Simulation summary

We ran LDA on Ti3TaC2 (R-3m) and found that its calculated band gap is 0.00 eV.
When triclinic ZnGa2STe2Se (#1) is calculated with PBEsol (remark: without LO-TO splitting), the top optical phonon is 313 cm-1.
We ran r²SCAN on trigonal silver aluminum diselenide (#156) (-1.5% uniaxial strain along [1-100]) and found that its energy relative to the unstrained cell is 1.319 meV/atom and its uniaxial stress, positive in tension is -1.357 GPa.
When wolframite-type gallium orthotantalate is calculated with MN15-L (remark: doubtful), the hole mass (harmonic mean over directions) is 1.277 m_e.
We ran r²SCAN on orthorhombic Rb3TaTe2Po2 (#42) and found that its static permittivity is 8.0.
When tetragonal Fe2PtPd (#123) (+0.8% biaxial strain in the (001) plane) is calculated with HSE06, the volume is 14.3 Å³/atom.
We ran PBEsol on tetragonal TaVSn2 (#107) and found that its volume is 20.3 Å³/atom.
We ran r²SCAN on BaSiClF5 (I4mm) and found that its density is 2.860 g/cm³, its mean distance to the nearest neighbour is 1.869 Å, its lattice constant a is 5.959 Å, its lattice constant c is 9.677 Å and its mean distance from F to its nearest neighbour is 1.679 Å.